DFT results

r2SCAN+rVV10 gives WCl5 on hydroxyl-covered rutile SnO2 (110) with μ1-OH and bridging OH densities of 4.7 and 4.7 nm⁻², respectively (molecular adsorbate, areal density 0.78 nm⁻²) (remark: the gap nearly closes, so it's sensitive to the cell and method; a bond of the surface opens) a nonlocal dispersion term of the adsorption energy of -0.54 eV, a zero-point energy change on adsorption of 0.03 eV and a highest harmonic wavenumber of the adsorbate of 373 cm-1.